Computed values

With r2SCAN+rVV10, we obtain for Ca3LaGdTh3Br24 (Pm) an E_form of -2.10 eV per atom.

Calculations on InHf3Se6 (P-31m) with r2SCAN+rVV10 yield an E_form of -1.33 eV per atom.

With r2SCAN+rVV10, we obtain for Pt₂Bi (P6₃/mmc) an E_form of 0.06 eV per atom.

Calculations on CaPa₂CO₄ (R3̄m) with r2SCAN yield an E_form of -2.93 eV per atom.

With r2SCANh, we obtain for MgAu₂Cl₄ (P2/m) an E_form of -1.05 eV per atom.

Calculations on calcium metaborate dihydrate (C2/c) with r2SCAN yield an E_form of -2.07 eV per atom.

Calculations on Y₂HfS₅ (Pnma) with r2SCAN+rVV10 yield an E_form of -2.21 eV per atom.

Calculations on LiMgTaO₄ (P4₁22) with r2SCAN yield an E_form of -2.94 eV per atom.